Simulation summary

* amorphous InGaZnO4 (cooled at 270 K/ps), In atom (neighbours O at 2.04, 2.09, 2.10, 2.18 and 2.33 Å; nearest metal Ga at 2.98 Å; 4.19 Å from the defect) at an O vacancy (charge +1; the missing O was bonded to 2 In and 1 Ga; nearest metals Ga at 2.0 Å, In at 2.3 Å, In at 2.6 Å, Zn at 2.8 Å and In at 3.1 Å): LAK on r2SCAN geometries (remark: a learned potential made the glass; this form is never the stable one in HSE06) net s spin on the atom (in its PAW sphere) 0.005 electrons, net p spin on the atom (in its PAW sphere) 0.001 electrons, net d spin on the atom (in its PAW sphere) 0.000 electrons